Computed values

[DFT-LDA] Na2CuF4 [No. 14], (010) face, 9.2 Å film: ionization energy = 5.48 eV
[HSE] wolframite-type MgWO4 [No. 13], Se-for-O substitution (next to 1 W), 1 in 16: unit-cell edge length a = 4.906 angstrom, b = 6.221 angstrom, unit-cell parameter c = 4.887 angstrom, average distance from the impurity site to its closest neighbour = 2.288 angstrom, ΔV/V (per-atom volumes) = 12.87 %
[rVV10] MnSn2O2Cl2 [No. 12] (remark: not the ground state; without LO-TO splitting): highest-frequency Γ mode without LO–TO splitting = 441 cm-1
[optB88-vdW] Mg8RuRh3Ir2Au2 [No. 6]: near-Fermi-level density of states (DOS, window half-width ≈ 0.4 eV) = 0.550 states/eV per atom
[PET-OMat-S (machine-learned potential)] VFe4AlSi2 [R-3m], Zr substituting for V, 1 in 4: energy of substitution = 0.75 eV
[HSE] Pt2Zn4AlSi [P-6m2], (11-20) surface, 6.3 Å film (remark: doubtful: it includes the strain energy of another functional's geometry): γ_surf = 1.32 J/m^2
[r²SCAN] V3Cr [No. 123], (110) face, 8.2 Å film: mean nearest-neighbor separation = 2.423 angstrom, slab thickness d between the centres of the outermost atoms = 5.993 angstrom, minimum atomic pair distance r_min = 2.396 angstrom
[HSE] SrCaRuH6 [No. 216]: volume per atom = 11.2 Å^3/atom
[DFT-LDA] TiPd5Sb [No. 123], Cd-for-Sb substitution, 1 in 4: near-Fermi-level density of states (DOS, window half-width ≈ 0.4 eV) = 0.513 states/eV per atom
[r²SCAN] FeAlGe [No. 129], (001) face, 21.9 Å film: electron work function = 4.00 eV
[HSE] IrCoGe4 [No. 123], (101) face, 13.3 Å film: calculated E_gap = 0.00 eV
[HISS] NpPd2Ge2 [No. 139], (100) face, 4.1 Å film: near-Fermi-level density of states (DOS, window half-width ≈ 0.2 eV) = 0.528 states/eV per atom, spin polarization near E_F = 7.89 %